Simulation summary

gaseous TeMe(SiH3), name: methyl(silyl)tellurium by ωB97M-V//ωB97X-D3(BJ) -> Te 5p component of the MO hosting the attached electron after dissociation of the anion 88 %, C 2p component of the MO hosting the attached electron after dissociation of the anion 6 %, root-mean-square (RMS) radius of the attached electron's orbital in the fragmented anion 2.0 Å